Computed values

SrPtIn2 in Cmcm, (001) surface, 7.9 Å film by WC (remark: doubtful: it includes the strain energy of another functional's geometry) => surface energy 1.10 J/m2
NiPdSi2 in P21/m, #11, (010) slab, 10.1 Å film by PBE (remark: doubtful: it includes the strain energy of another functional's geometry) => surface energy 1.65 J/m2
CHfNZr in R3m, #160, (11-20) slab, 8.1 Å film by SevenNet-l3i5 (machine-learned potential) => surface energy 2.71 J/m2
PdSn4 in Ccce, #68, (001) slab, 6.4 Å film by r²SCAN (remark: doubtful: it includes the strain energy of another functional's geometry) => surface energy 0.63 J/m2
N2TiZr in P4/mmm, #123, (110) slab, 4.4 Å film by MACE-MPA-0 (machine-learned potential) => surface energy 1.38 J/m2
L12 Co3Ti in Pm-3m, #221, (111) slab, 6.1 Å film by PBEsol => surface energy 2.65 J/m2
AlSb in F-43m, (110) surface, 8.8 Å film by PBEsol+D3(BJ) (remark: doubtful: it includes the strain energy of another functional's geometry) => surface energy 0.82 J/m2
GaInO4Zn in R3m, #160, (11-20) slab, 6.6 Å film by PBEsol => surface energy 1.09 J/m2